DFT results

Substitutional vanadium on the silicon site neighboring a carbon vacancy defect in 4H-SiC (4H polytype, charge +2, spin 1/2, on the hexagonal site of C and the quasi-cubic site of Si, about Cs symmetry, nucleus: C with 3 Si at 1.88 to 1.90 Å and 1 V at 1.93 Å, 1.93 Å from the atom with the most spin, mean of 2 alike) was studied in PBEsol on HSE06 geometries, where its ¹³C isotropic hyperfine parameter a_iso equals -10.6 MHz, its ¹³C anisotropic hyperfine parameter b (A∥ = a + 2b) equals -1.13 MHz and its Voronoi spin population of the atom equals -0.017 electrons.
A beryllium–tin defect pair (Be_C–Sn_C) in diamond (C) (charge -1, spin 1/2, about C3v symmetry, nucleus: C with 3 C at 1.52 Å, 1 Be at 1.62 Å and 1 Sn at 2.46 Å, 1.62 Å from the atom with the most spin, mean of 3 alike) was studied in r2SCAN on HSE06 geometries (remark: in a test radical the isotropic part was over 25% off the all-electron value), where its ¹³C isotropic hyperfine parameter a_iso equals 6.46 MHz and its ¹³C anisotropic hyperfine parameter b (A∥ = a + 2b) equals 7.16 MHz.